Computed values

compound, space group, functional, result
ScHfZnGa, P4mm, r2SCAN meta-GGA, shortest Hf–Zn bond length 2.85 angstrom; shortest Sc–Zn bond length 2.85 angstrom; shortest Sc–Ga bond length 2.87 angstrom
orthorhombic Cd2Sr, "Imma, #74", r2SCAN meta-GGA, nearest-neighbour Cd–Cd distance 2.93 angstrom; shortest Sr–Cd bond length 3.48 angstrom
cubic yttrium platinum antimonide, "F-43m, #216", r2SCAN meta-GGA, shortest Pt–Sb bond length 2.85 angstrom; shortest Y–Pt bond length 2.85 angstrom
tetragonal Zn4Ni15Ti, "P4/mmm, #123", r2SCAN meta-GGA, nearest-neighbour Ni–Ni distance 2.49 angstrom; shortest Ni–Zn bond length 2.49 angstrom; shortest Ti–Ni bond length 2.51 angstrom
AgNi2RuO6, R3, r²SCAN+U, shortest Ru–O bond length 1.90 angstrom; shortest Ni–O bond length 1.98 angstrom; shortest Ag–O bond length 2.14 angstrom
Hg3PuS2Cl6, C2/m, r²SCAN+rVV10, shortest Hg–S bond length 2.41 angstrom; shortest Pu–Cl bond length 2.58 angstrom
tetragonal CoFeTi2, "P4/mmm, #123", r2SCAN meta-GGA, shortest Ti–Fe bond length 2.57 angstrom; shortest Ti–Co bond length 2.59 angstrom
monoclinic Ga4Rh2Mg3, "C2/m, #12", r2SCAN meta-GGA, shortest Rh–Ga bond length 2.56 angstrom; shortest Mg–Rh bond length 2.64 angstrom; shortest Mg–Ga bond length 2.75 angstrom
monoclinic V3CrNa4O8, "C2/m, #12", r²SCAN+U, shortest V–O bond length 2.01 angstrom; shortest Cr–O bond length 2.02 angstrom; shortest Na–O bond length 2.33 angstrom
cubic NiCoTiGe, "F-43m, #216", r2SCAN meta-GGA, shortest Co–Ge bond length 2.53 angstrom; shortest Ti–Co bond length 2.53 angstrom; shortest Ti–Ni bond length 2.53 angstrom
monoclinic Au2IrCa8, "Cm, #8", r2SCAN meta-GGA, shortest Ca–Au bond length 2.90 angstrom; shortest Ca–Ir bond length 2.93 angstrom
monoclinic zinc acetate dihydrate, "C2/c, #15", r²SCAN+rVV10, shortest H–O bond length 0.99 angstrom; shortest H–C bond length 1.09 angstrom; shortest C–O bond length 1.26 angstrom; shortest Zn–O bond length 1.99 angstrom
monoclinic Ga2Pt4U3, "C2/m, #12", r2SCAN meta-GGA, shortest Pt–Ga bond length 2.53 angstrom; shortest U–Pt bond length 2.94 angstrom
orthorhombic Ti3SbN, "Cmcm, #63", r2SCAN meta-GGA, shortest Ti–N bond length 2.09 angstrom; shortest Ti–Sb bond length 2.79 angstrom
C4H5N3O4S, P21/c, r²SCAN+rVV10, shortest H–O bond length 0.99 angstrom; shortest H–N bond length 1.02 angstrom; shortest C–H bond length 1.08 angstrom; shortest C–O bond length 1.21 angstrom; shortest C–N bond length 1.29 angstrom; shortest C–S bond length 1.73 angstrom
tetragonal Y4PTe3, "I4/mmm, #139", r²SCAN+rVV10, shortest Y–P bond length 2.70 angstrom; shortest Y–Te bond length 3.01 angstrom
triclinic TiZrBr6, "P-1, #2", r²SCAN+U+rVV10, shortest Zr–Br bond length 2.63 angstrom; shortest Ti–Br bond length 2.66 angstrom
orthorhombic AgCu10Ca, "Pmmm, #47", r2SCAN meta-GGA, nearest-neighbour Cu–Cu distance 2.42 angstrom; shortest Cu–Ag bond length 2.71 angstrom; shortest Ca–Cu bond length 2.90 angstrom
rhombohedral Al15Mg2Sr2, "R-3m, #166", r2SCAN meta-GGA, nearest-neighbour Al–Al distance 2.74 angstrom; nearest-neighbour Mg–Mg distance 2.87 angstrom; shortest Sr–Al bond length 3.36 angstrom
CaRuCuGe2, I-4m2, r2SCAN meta-GGA, shortest Cu–Ge bond length 2.44 angstrom; shortest Ru–Ge bond length 2.44 angstrom; shortest Ca–Ge bond length 3.16 angstrom
tetragonal Ga3Zn4CaSr2, "P-4m2, #115", r2SCAN meta-GGA, shortest Zn–Ga bond length 2.52 angstrom; shortest Ca–Zn bond length 2.89 angstrom; shortest Sr–Ga bond length 3.33 angstrom
orthorhombic Sn7Co2Sc3, "Cmmm, #65", r2SCAN meta-GGA, shortest Co–Sn bond length 2.39 angstrom; shortest Sc–Sn bond length 3.14 angstrom
orthorhombic Eu2OI2, "Ibam, #72", r²SCAN+rVV10, shortest Eu–O bond length 2.35 angstrom; shortest Eu–I bond length 3.32 angstrom
orthorhombic ScAgSrTe2Se, "Cmcm, #63", r²SCAN+rVV10, shortest Ag–Se bond length 2.61 angstrom; shortest Ag–Te bond length 2.72 angstrom; shortest Sc–Se bond length 2.89 angstrom; shortest Sr–Se bond length 3.15 angstrom